crystal & symmetry & case & method & mean density of states in a window of roughly ±0.2 eV centred on E$_{F}$ [states/eV per atom] \\
\hline
Y$_{2}$Rh$_{2}$Zn & No. 15 & (010) face, thickness t = 8.0 Å & r2SCAN meta-GGA & 0.554 \\